Compound & Symmetry & System & Functional & Remark & Result \\
\hline
reaction 4/3 AlH3(N(CH3)3)(g) + MoCl4(g) → Mo(s) + 4/3 AlCl3(g) + 4/3 N(CH3)3(g) + 2 H2(g) & - & - & optB88-vdW//rev-vdW-DF2 & this method missed its lab check, putting depositions too far uphill & ΔEel for the reaction -3.28 eV; ΔG_rxn (200 °C, each gas at 1 bar) -4.62 eV; ΔG_rxn (300 °C, each gas at 1 bar) -4.88 eV; ΔG_rxn (400 °C, each gas at 1 bar) -5.14 eV \\
OCH3-terminated α-cristobalite SiO2(101) (4.9 OCH3/nm²) & - & aniline adsorbed, lateral cell area: 1.63 nm² & rev-vdW-DF2//r²SCAN+rVV10 & not checked against measurements & ΔE_ads for the molecularly adsorbed state (negative = stable) -0.56 eV \\
clean W(110) & - & Si2Cl6 adsorbed on a full inhibitor layer of (dimethylamino)trimethylsilane (bound by SiMe3(NMe2) → SiC5H14N* + ½ H2; 2.0 per nm²), less one molecule per cell,, 1.48 nm² surface unit cell, gas-phase pressure of 10 Pa & transition-state theory on r²SCAN+rVV10 & not checked against measurements; with estimated vibrations & log₁₀ of the equilibrium fractional surface coverage of the undissociated molecule at 400 °C, reactions excluded -7.1 \\
glassy InGaZnO4 & - & In atom (bonded to 6 O; 3.76 Å from the defect) at interstitial H (charge +1; as a hydroxyl; nearest metals Ga at 2.4 Å, Ga at 2.5 Å, Zn at 2.7 Å, Ga at 3.0 Å and Ga at 3.1 Å) & LAK on r²SCAN geometries & such values missed their lab check, which had only other elements; a learned potential made the glass & ¹¹⁵In quadrupolar coupling constant C_Q 279 MHz \\
clean NiSi(010) slab (Miller indices referred to the Pnma cell with b shortest) & - & C atom (bonded to 3 H and Ga; one of 2 alike) of intact adsorbed GaMe3, at a coverage of 0.89/nm² & r²SCAN+rVV10 & the thin slab distorts; the surface is metastable, as it has a lower form; at best metastable, as a reacted form is lower & length of the C–H bond 1.09 Å; length of the C–Ga bond 1.98 Å; z − z(top heavy atom of the adsorbate-free surface) 3.1 Å \\
polar orthorhombic (Pca21) HfO2 with Mg on 3.12% of the cation sites and compensating vacancies on 1.56% of the O sites & - & stress-free, one quasi-random Hf31MgO63 cell, lowest unconstrained path found for polarization reversal in 32 formula units & r²SCAN+rVV10 & - & cell volume per cation at the saddle point 32.85 Å³; calculated band gap (at the transition state) 4.32 eV \\
an isolated pair of neutral Fe and Sb atoms & - & lowest electronic state found, relative to the separate atoms & scalar-relativistic ωB97M-V & not checked against measurements & interaction energy at a separation of 1.3 Å 43.82 eV; interaction energy at a separation of 1.4 Å 28.55 eV; interaction energy at a separation of 1.5 Å 18.25 eV; interaction energy at a separation of 1.6 Å 11.30 eV; interaction energy at a separation of 1.8 Å 3.754 eV; interaction energy at a separation of 2 Å 0.508 eV \\
HfAl & Cmcm & off-center Cl on Hf's site & DFT (PBEsol) & not checked against measurements & relative formation energy of Cl (most stable site = 0) under extreme Hf-rich conditions, at which a native defect forms at no energy cost 2.54 eV; relative formation energy of Cl (most stable site = 0) under extreme Al-rich conditions, at which a native defect forms at no energy cost 0.22 eV; E_f − E_f,min for Cl sites at mid-range chemical potentials 1.38 eV \\
(2×2)-O/Ru(0001) (0.25 ML, hcp hollow) & - & Hf atom (in C6H18HfN3; bonded to 3 N, and to O and 2 Ru of the surface) of the adsorbed product of the step Hf(NMe2)4 → Hf(NMe2)3* + NMe2*, at a coverage of 0.99/nm² & RPBE ΔSCF on r²SCAN+rVV10 geometries & its lab check passed, but had no case like this; its calibration, in a metal, may not carry over; the product may have lower forms; less sure for a transition metal in a compound & binding energy Eb of the hafnium 4f7/2 level with respect to the Fermi energy after calibration to one experimental line 15.00 eV \\
gaseous MnMe(CO)3 & - & name: tricarbonyl(methyl)manganese & r²SCAN-D4//ωB97X-D3(BJ) & a ground state's spin is unsure & electronic energy of the triplet state with respect to the singlet state 0.32 eV; electronic energy of the S = 2 state with respect to the S = 0 state 0.73 eV \\
BN & F-43m & slip by 1/2[1-10] on (111), in the shuffle set & HSE06 on r²SCAN geometries & not checked against measurements & unstable stacking-fault energy, also relaxed sideways 7268 mJ/m² \\
gas-phase reaction IrCp(chd) → IrCp + chd & - & chd: 1,3-cyclohexadiene & CCSD(T)//PBE0-D3(BJ) & not checked against measurements & bond dissociation enthalpy, ΔH_298 472.4 kJ/mol \\
Si(110) surface with each topmost Si atom bonded to one H atom & - & etch step (*Si)(*SiH)2SiH + HBr(g) → (*SiH)2SiHBr + *SiH (HBr breaking the Si-Si back bond), periodic slab with a lateral area of 1.25 nm² & rev-vdW-DF2//r²SCAN+rVV10 & r2SCAN+rVV10 missed its lab check on barriers & energy barrier from the adsorbed reactants to the transition state 1.96 eV; E(TS) − E(separated reactants) 1.79 eV; backward barrier 2.23 eV; largest energy rise from any state to a later one on the reaction profile (overall barrier) 1.96 eV \\
C54-TiSi2 & - & interstitial carbon atom (C_i), minimum-energy geometry along the jump path & DFT (r2SCAN) & a rival form or path lies close; not checked against measurements & trace of the relaxation volume tensor 2.1 Å³ \\
a-HfO2 with a surface OH coverage of 6.7 per nm² & - & reaction Mo(C6H6)2 → Mo(C6H6)* + C6H6, lateral cell area: 1.19 nm² & r²SCAN+rVV10 & this method missed its lab check on barriers; a lower path may exist; one patch of a glass that a learned potential made; the saddle covers only part of the step; the saddle may be that of another motion & Ea from the adsorbed state 1.67 eV \\
aqueous-phase reaction of H3PO4 with GeH(GeH3)2–OH (germanium cluster model) that breaks the Ge–O bond & - & 3 extra explicit H2O, [etchant] = 1 M, associative pathway & PBE0-D3(BJ)/SMD//B3LYP-D4 & this method missed its lab check & G_rel of the reactant complex (RC) at 25 °C, with the infinitely separated reactants set to zero 8.0 kJ/mol; relative Gibbs energy of the intermediate adduct (25 °C, separated reactants taken as zero) 11.1 kJ/mol; ΔG(separated reactants → product complex) at 25 °C -11.9 kJ/mol \\
Mg-doped Ir(100) (one substitutional dopant, site 3.8 Å below the surface) & - & - & rev-vdW-DF2 & this method missed its lab check on pure metals; the real surface reconstructs, unlike this one & substitutional formation energy E_form (Mg supplied by solid magnesium, Ir removed to solid iridium) -0.55 eV \\
amorphous Y2Si2O7 & - & reaction Y-O + H2O → Y-OH + H-O of one molecule with one Y-O bond, mean over 3 typical bonds & r²SCAN+rVV10 & barely checked against measurements; a learned potential made the glass; probably about 0.2 eV too low, to judge by coupled cluster on molecules; the search is unsure in glasses with a metal; many such bonds gave no path; at some sites the attacked bond doesn't fully break; at some sites the H passes by way of another atom & saddle-point energy (isolated molecule + pristine glass taken as zero) 0.66 eV \\
gaseous Ta(NEtMe)3⁻ & - & doublet, anion of: tris(ethylmethylamido)tantalum & ωB97X-D3(BJ) & the ion is at best metastable & zero-point vibrational energy (ZPVE) 8.940 eV \\
orthorhombic AlLuSi & Cmcm & r²SCAN geometry, a < c < b setting & DFT (r2SCAN) & - & ballistic conductance per unit area across the (111) plane 0.456 ×10¹⁵ S/m² \\
InP (001) (clean, 2x4 mixed-dimer reconstruction) & - & reaction Ga(CH3)3(g) → Ga(CH3)2* + CH3* (dissociative adsorption; Ga(CH3)2 goes to the P atom and CH3 to the In atom) at the two atoms of one dimer (bare In and bare P), 2.77 nm² slab cell & r²SCAN+rVV10 & not checked against measurements & E_ads of the unreacted molecule (negative = bound) -0.86 eV; E_rxn (product vs. separated reactants) -1.16 eV \\
bare Rh(111) & - & Ru atom (in C5H5Ru; bonded to 5 C, and to 3 Rh of the surface) of the adsorbed product of the step RuCp2 → Ru(C5H5)* + C5H5*, coverage 1.01 per nm² & r²SCAN on r²SCAN+rVV10 geometries & the product may have lower forms & ground-state QTAIM charge of Ru 0.37 e; Bader charge of Ru with the core hole (hole charge included) 0.06 e; number of electrons gained by the adsorbate on core-hole formation from Bader analysis, which overestimates the charge transfer 1.17 \\
TS3 for Si–N cleavage in Si(NH2)2(OH)-NHSiH3 (Si3N4 cluster model) by H2PO4⁻ in water & - & 3 further explicit waters, etchant at 1 mol/L, associative path; at this point: Si-N breaks & ωB97M-V/SMD//B3LYP-D4 & the vibrations don't confirm a saddle & bond order (Wiberg) of the Si–N linkage to the departing fragment 0.08; IAO atomic charge at the Si centre 1.85 e; IAO charge on the leaving N -1.02 e \\
Σ11 (113)[1-10] symmetric tilt grain boundary in rock-salt TaC & - & - & DFT (PBEsol) & not checked against measurements & grain boundary energy 1.833 J m-2 \\